First-principles data

[r2SCAN] amorphous Sb18Ge16P15Te51 (remark: a learned potential made the glass): DC dielectric constant = 38.5
[r2SCAN+rVV10] amorphous Ag–Ge–Sb–Te (9 at.% Ag, 25 at.% Ge, 31 at.% Sb and 35 at.% Te) (remark: a learned potential made the glass): material density = 6.025 g/cm³, modulus of elasticity = 32.6 GPa, CN_avg = 3.42, mean bond length = 2.781 Å, ΔE_form = 0.0800 eV atom⁻¹
[r2SCAN with HSE06's shift] amorphous Hf₀.₇₅Lu₀.₂₅Ox (remark: a learned potential made the glass): calculated Tauc gap = 5.54 eV, RI at 633 nm = 2.055
[r2SCAN+rVV10] amorphous Ge–As–Se (47 at.% Ge, 8 at.% As and 45 at.% Se) (remark: a learned potential made the glass): material density = 4.786 g/cm³, modulus of elasticity = 32.1 GPa, CN_avg = 3.02, mean bond length = 2.465 Å, ΔE_form = -0.0916 eV atom⁻¹
[r2SCAN with HSE06's shift] amorphous Hf-Zr-La-O-N (cation ratio Hf:Zr:La = 65:26:9, N/(N+O) = 0.43) (remark: a learned potential made the glass): calculated Tauc gap = 3.26 eV, RI at 633 nm = 2.483
[r2SCAN with HSE06's shift] amorphous La71Hf23Al6 oxide (remark: a learned potential made the glass): calculated Tauc gap = 5.17 eV, RI at 633 nm = 2.051
[r2SCAN+rVV10] amorphous Al₀.₅₉Sc₀.₃₄Hf₀.₀₇Ox (remark: a learned potential made the glass): material density = 3.984 g/cm³, modulus of elasticity = 145 GPa, mean cation coordination number = 5.18, mean bond length = 1.958 Å, ΔE_form = -3.45 eV atom⁻¹
[r2SCAN] amorphous Ga–Ge–Se (30 at.% Ga, 8 at.% Ge and 62 at.% Se) (remark: a learned potential made the glass): DC dielectric constant = 10.9
[r2SCAN] amorphous Fe–Co–Sc–Si (54 at.% Fe, 28 at.% Co, 12 at.% Sc and 6 at.% Si) (remark: a learned potential made the glass): material density = 6.925 g/cm³, CN_avg = 12.5, mean bond length = 2.633 Å, ΔE_form = -0.0342 eV atom⁻¹
[r2SCAN+rVV10] amorphous Zr-doped HfO₂ (22 cation % Zr) (remark: a learned potential made the glass): material density = 8.625 g/cm³, modulus of elasticity = 154 GPa, mean cation coordination number = 6.57, mean bond length = 2.119 Å, ΔE_form = -3.72 eV atom⁻¹
[r2SCAN with HSE06's shift] amorphous Zr59Ta34Ba7 oxide (remark: a learned potential made the glass): calculated Tauc gap = 4.96 eV, RI at 633 nm = 2.123
[r2SCAN] amorphous SiYOx (Si:Y = 89:11) (remark: a learned potential made the glass): DC dielectric constant = 5.14